Formula  Space group  System  Method  Remark  Result
TaNbW<sub>2</sub>S<sub>8</sub>  -  Cl-on-S substitution (next to 1 Nb, 1 Ta and 1 W) in a sheet, 1 of 24 replaced  r2SCAN+SOC  doubtful: it includes the strain energy of another functional's geometry  energy of substitution -0.52 eV
ZrTi<sub>2</sub>SnS<sub>8</sub>  C2/m  Cl-on-S substitution (site 4 of 4), Cl doping level: 12.5%  r2SCAN+rVV10  -  density of electronic states g(E) within roughly 0.4 eV on either side of the Fermi level 0.275 states/eV per atom